First-principles data

Within ωB97X-D3(BJ), gaseous Bi(NMe2)3⁺ (doublet, cation of: tris(dimethylamido)bismuth) is found to have a shortest Bi–N bond length (central atom to ligand) of 2.047 Å, a maximum centre-to-ligand Bi–N distance of 2.358 Å, a minimum bond angle θ(N–Bi–N) of 86 degrees and a largest N–Bi–N bond angle of 95 degrees.